Simulation summary

Crystal	Case	Theory	Remark	Arrhenius activation energy at 250 °C, relative to the adsorbed state [eV]	lg(k/s⁻¹) for the reaction starting from the adsorbed state, 250 °C	log kb (base 10, backward reaction, s⁻¹) at 250 °C	log10 of the reaction probability per impingement at T = 250 °C
β-phase Si3N4(0001) covered by 6.0 OH and 6.0 NH per nm²	reaction OH* + AcOH → OAc* + H2O (AcOH = acetic acid), 1.50 nm² cell, gas at 10 Pa	transition-state theory on optB88-vdW//r2SCAN+rVV10	r2SCAN+rVV10 missed its lab check on sticking probabilities; the slab has a lower form	1.66	-4.5	0.7	-14.1